Formula & Symmetry & Case & Theory & Result & observed \\
\hline
HfOTe & No. 129 & - & GGA-PBEsol & mean atomic volume 19.1 Å^3/atom & - \\
cubic perovskite LaFeO$_3$ & - & - & BLYP & net spin moment 0.62 μ_B/atom & LaFeO3 (orthorhombic perovskite, Pnma): saturation moment per atom = 0.0088 μB (single crystal, in a saturating field, weak ferromagnetic moment of canted antiferromagnet, bulk) \\
Ba$_2$Ag$_2$S$_2$Se & No. 12 & - & AM05 & m$_h$* (harmonic average over directions) 0.748 m₀ & - \\
CaCdSn$_3$O$_8$ & No. 8 & using the SrCaSn$_3$O$_8$ cell parameters & HSE & calculated minimum direct band gap 3.452 eV & - \\